First-principles data

Q: What does HSE06@PBE give for an atomically thin sheet of BiSb5Se9 (in-plane uniaxial ε = +1.6%, ⊥ shortest lattice translation)?
A: The electron affinity is 4.7 eV.

Task: estimate the WC result for Sc3InGa2N6 (C2/c) (remark: doubtful: it includes the strain energy of another functional's geometry).
Answer: formation energy -1.2 eV per atom

Q: What does PBEsol give for intermetallic Mn2FePtNi4 (Pmm2) (ε_biax = -3% in the (010) plane)?
A: The lattice constant a is 3.467 Å, the lattice constant b is 3.707 Å, the lattice constant c is 6.941 Å, the density is 11.09 g/cm³, the mean distance to the nearest neighbour is 2.426 Å and the shortest distance from Fe to its first shell of neighbours is 2.403 Å.

Task: estimate the PBEsol result for Ba2CdGe2O7 (P-42_1m).
Answer: mean electron effective mass 0.37 electron masses